Within RPBE, the In_Ge-F_i associate in alpha-Ge (experimental lattice constant, charge state 0, C1 symmetry (close to Cs)) (remark: the cell may be too small) is found to have a bond length F-Ge (at the defect, 64-site cell, one k-point) of 1.897 Å.